First-principles data

compound  space group  system  theory  remark  result
polar orthorhombic (Pca21) ZrO2 with La on 6.25% of the cation sites and H on 3.12% of the anion sites  -  stress-free, one quasi-random Zr30La2O62H2 cell  HSE06  not checked against measurements  bulk modulus (Voigt–Reuss–Hill average) 193 GPa; shear modulus G (VRH) 100 GPa
amorphous InGaZnO4 of low density (5.53 g/cm³)  -  O atom (bonded to 2 Ga and 1 Zn; 3.81 Å from the defect) at an O vacancy (charge +2; the missing O was bonded to 1 In and 3 Zn; nearest metals Zn at 2.1 Å, In at 2.2 Å, Zn at 2.7 Å, Zn at 2.8 Å and Ga at 3.3 Å)  r2SCAN  not checked against measurements; a learned potential made the glass; without the cell's charged background, about 0.2 eV higher per unit of positive charge; with the core hole its sign may differ  O 1s binding energy shift in the initial-state approximation, relative to the O mean in the pristine film 0.48 eV; change in the atom's initial-state O 1s binding energy on introducing the defect 0.05 eV
bare β-Si3N4(0001)  -  C atom (in C2H5O; bonded to 2 H, O and C) of reacted EtOH (split into C2H5O (on Si) and H (on N)), coverage 0.67 per nm²  r²SCAN on r²SCAN+rVV10 geometries  the surface is metastable, as it has a lower form; other products may be lower  C Bader charge (ground state) 0.49 e; QTAIM charge of C in the presence of the core hole, including the hole's charge -0.55 e; increase in the adsorbate's Bader electron population with the core hole (an overestimate of the charge transfer) 0.13
SiH3 adsorbed on Rh(111) precovered with 9.9 Si per nm²  -  1.01 nm² cell  RPBE//rev-vdW-DF2  the same calculation in rev-vdW-DF2 missed its lab check on clean surfaces  formation energy referenced to gas-phase SiH4 and H2 -0.42 eV
SiHBr2⁻ + H dissociation channel of electron attachment to an isolated SiH2Br2 molecule  -  -  ωB97M-V//ωB97X-D3(BJ)  not checked against measurements  thermochemical threshold at 0 K 1.18 eV
clean Si(001)-2×1, strained by +1.5% in its plane  -  reaction In (second layer) + Si (top layer) → In (top layer) + Si (second layer) (direct exchange between the top two layers; the two bonded atoms swap places directly, with no adatom or vacancy to help), 2.44 nm² cell  HSE06-D3(BJ)//r²SCAN+rVV10  not checked against measurements  reaction energy, E(products) − E(reactants) -0.65 eV
polar orthorhombic (Pca21) HfO2 with Y on 6.25% of the cation sites and compensating vacancies on 1.56% of the O sites  -  (111) growth plane, -1% biaxial strain, disorder represented by a single quasi-random Hf30Y2O63 supercell  PBEsol  not checked against measurements  mean static dielectric constant at fixed strain 21.7; static dielectric constant normal to the film at fixed strain 22.1; mean electronic dielectric constant 5.07; ε_a at fixed strain (static, long axis) 19.3; clamped static relative permittivity along b 23.3; clamped static relative permittivity along the polar axis c 22.4
α-cristobalite SiO2(101) with 4.9 single silanols per nm²  -  band of the torsion of OH bonded to Si (one mode per cell) at the reacting site before the step O-MoCl4* + H2O → O-MoCl3(OH)* + HCl (earlier: MoCl5 binds at O-H and loses Cl as HCl), 1.6 nm² cell  r²SCAN+rVV10  such values missed their lab check in r2SCAN+rVV10  harm. freq. 524 cm^-1; harmonic wavenumber with deuterium substituted for hydrogen 384 cm^-1
centrosymmetric orthorhombic (Pbcn) HfO2 with Sc dopants on 12.5% of the metal sites and dopant-compensating vacancies on 3.12% of the O sites  -  fully relaxed Hf28Sc4O62 supercell, one special quasi-random structure  HSE06 on r²SCAN+rVV10 geometries  not checked against measurements  calculated band gap (counting any defect levels) 5.48 eV
a-In-Ga-Zn-O (In:Ga:Zn = 3:1:2) containing an H_i defect  -  no. of sampled sites that can trap electrons: 24, Fermi level position: CBM  HSE06 (relaxed in HSE06)  a learned potential made the glass  fraction of sites for which q = +1 is the stable charge state 100 %
pristine Si(100) with tilted dimers in a p(2×2) arrangement  -  reaction BCl3 → BCl2* + Cl*, 1.18 nm² slab cell, gas phase at 10 Pa  transition-state theory on r²SCAN+rVV10  this method missed its lab check on sticking probabilities; no saddle was found; the product can fall back, so it assumes a further step that takes 1 s  log10 of the site-normalised net rate (s⁻¹) at 150 °C, parallel reactions not considered 4.4; log10 of the site-normalised net rate (s⁻¹) at 250 °C, parallel reactions not considered 4.3; log10 of the site-normalised net rate (s⁻¹) at 350 °C, parallel reactions not considered 4.3; log10 of the site-normalised net rate (s⁻¹) at 450 °C, parallel reactions not considered 3.7
Cu  Fm-3m  free-standing 0.88 nm thick (110) film, 7 atomic layers, 300 K, current along [001]  r2SCAN  not checked against measurements  ballistic conductance per unit width G/W 10.9 G₀/nm; Sharvin conductance per unit cross section G_Sh/A 0.955 ×10¹⁵ S/m²; ballistic conductance per unit area normalised by its bulk value 0.863; conductivity ratio σ/σ_bulk assuming equal, constant relaxation times 0.760